First-principles data

At the EV93 level, K2BaMnV2O8 [P-3m1] (-1% equibiaxial strain in (11-20)) shows a theoretical band gap of 1.74 eV.
According to PET-OMat-S (machine-learned potential), CaPd2SiP [I4mm] has an atomic volume of 17.3 Å³ per atom.
According to DFT (r2SCAN), TaTi3Si4C8 [R3m] (at 4 GPa) has a (V − V0)/V0 of -1.960 %.
At the DFT-PBEsol level, MnCo3Ga2 [P-3m1] (at 6 GPa) shows a total magnetic moment per atom of 0.71 μ_B/atom.
At the r2SCAN+D3(BJ) level, ZrSnSSe3 [Cm] (+0.8% equibiaxial strain in (100)) shows a unit cell dimension a of 13.87 Å, a unit-cell edge length b of 3.792 Å, a length of lattice vector c of 6.647 Å, a density of 5.153 g/cc, an average nearest-neighbor distance ⟨dNN⟩ of 2.624 Å and a minimum distance from Sn to its nearest neighbors of 2.627 Å.
According to HSE06+D3, C4H6N2Te2Pb [Pmmn] (at p = 1 GPa) has a density of 3.787 g/cc, an average nearest-neighbor distance ⟨dNN⟩ of 1.301 Å and an avg. NN distance at the Pb site (4 neighbors) of 2.319 Å.
According to DFT (r2SCAN), Co5NiIn6 [Cmmm] has a ΔHf of 0.10 eV per atom.
At the r2SCAN+SOC level, Zr4AsSe5 [C2/m] shows a theoretical band gap of 0.00 eV.